{"compound": "near-interfacial V_O in an amorphous HfO2/In2O3 bilayer, both layers amorphous", "system": "3.7 Å into the amorphous In2O3 from interface 1, at a site bonded to 3 In", "method": "DFT-r2SCAN", "remark": "one site in one model; a metastable level in HSE06; the glass itself may hold the carrier; the same calculation in HSE06 missed its lab check", "(+1/0) charge transition level above the a-In2O3 VBM [eV]": 0.92}